Calculated properties

Compound  System  Method  Mean distance from O to 2 Si neighbours (for the defect's O) [Å]  Net spin moment [μB]
4H-SiC  Mg-O pair (MgSi–OC), 4H polytype, charge state -1, point group Cs  r2SCAN meta-GGA  1.755  1